Simulation summary

Si0.57Al0.38Ti0.05Ox glass by a learned potential => mass density 2.414 g/cm³, number of atoms per unit volume 70.904 atoms/nm³, mean coordination number (CN) of cations 4.123
amorphous Fe55P20Hf17B8 by DFT (r2SCAN) (remark: a learned potential made the glass) => mass density 8.70 g/cm³
Hf0.91La0.09Ox glass by r2SCAN+rVV10 (remark: a learned potential made the glass) => mass density 9.17 g/cm³
non-crystalline Fe0.8B0.12Si0.08 by DFT (r2SCAN) (remark: a learned potential made the glass) => mass density 7.20 g/cm³
Sn0.61Ga0.18In0.12Zn0.09Ox glass by r2SCAN+rVV10 (remark: a learned potential made the glass) => mass density 6.41 g/cm³
Ti0.7Al0.3Ox glass by r2SCAN+rVV10 (remark: a learned potential made the glass) => mass density 3.723 g/cm³, modulus of elasticity 136.099 GPa, cation coordination number (mean) 5.348, bond length averaged over all bonds 1.906 angstrom, energy of formation -3.264 eV/atom
Ni0.54Si0.34B0.12 glass by DFT (r2SCAN) (remark: a learned potential made the glass) => mass density 6.55 g/cm³
silicon yttrium lanthanum oxynitride glass (Si0.79Y0.16La0.05O1.624N0.18) by a learned potential => mass density 3.013 g/cm³, number of atoms per unit volume 70.773 atoms/nm³, mean coordination number (CN) of cations 4.482
S0.5Te0.26Sb0.24 glass by r2SCAN+rVV10 (remark: a learned potential made the glass) => mass density 4.45 g/cm³
Te0.73Si0.18Ge0.09 glass by a learned potential => mass density 4.785 g/cm³, number of atoms per unit volume 27.509 atoms/nm³, mean coordination number (MCN) 2.598
Al0.51Hf0.26Y0.23Ox glass by r2SCAN+rVV10 (remark: a learned potential made the glass) => mass density 5.51 g/cm³
Ta0.85W0.15Ox glass by r2SCAN+rVV10 (remark: a learned potential made the glass) => mass density 6.900 g/cm³, modulus of elasticity 76.677 GPa, cation coordination number (mean) 5.473, bond length averaged over all bonds 1.933 angstrom, energy of formation -2.886 eV/atom